First-principles data

| compound | symmetry | theory | excess of the least direct gap over the band gap with spin-orbit coupling in HSE06 [eV] |
|---|---|---|---|
| Cs3Cu3Sb2 | R-3m | HSE06 with spin-orbit coupling | 0.01 |
| NaIn4Br5 | Immm | HSE06 with spin-orbit coupling | 0.71 |